Computed values

When a (111) slab of indium metal (thickness ~9 Å, Sn replacing the outermost In atoms) is calculated with GGA-PBE (remark: doubtful), the DOS(E_F) is 0.696 states/eV per atom.
We ran HSE03 on trigonal ordered Sc0.5Al0.5N (P3m1) and found that its computed maximum gap around the Fermi energy is 3.854 eV and its computed highest occupied to lowest unoccupied eigenvalue gap is 3.854 eV.
We ran GGA-PBE on a neutral Ti vacancy defect in rhombohedral barium metatitanate (35 atoms/cell) and found that its largest atomic spin magnetic moment is 0.266 Bohr magnetons.
We ran GGA-PBEsol on the (0001) surface of Fe3Ni2 (R-3m) (4.0 Å film) and found that its mean nearest-neighbor separation is 2.308 Å, its film thickness (nucleus to nucleus) is 2.713 Å and its shortest interatomic distance is 2.268 Å.
When hexagonal S2Se2VW (P-6m2) is calculated with PBE+D3(BJ) (remark: doubtful: the average over energy may be far from the value at the Fermi level itself, and can even change the other way), the average DOS within approximately ±0.4 eV of the Fermi level is 0.388 states/eV per atom.
When orthorhombic diiron silicide (Fmmm) is calculated with GGA-PBE, the magnetic moment is 0.8 Bohr magnetons per atom.
We ran HSE on triclinic ordered Zn0.75Cd0.25SeO3 (P-1) and found that its computed VBM–CBM gap is 5.0 eV.
When a two-dimensional crystal of monoclinic NbS4Se4W3 (Cm) (2L) is calculated with r2SCAN+D3(BJ), the E_vac − E_F is 5.7 eV.